First-principles data

With LDA, we obtain for Pt3Pd2Cu (P-3m1) (at 9 GPa) a volume of 13.5 Å3/atom.
With HSE06+D3, we obtain for triclinic C6H11NSe5 (P1) (P = 8 GPa) a volume of 9.8 Å3/atom.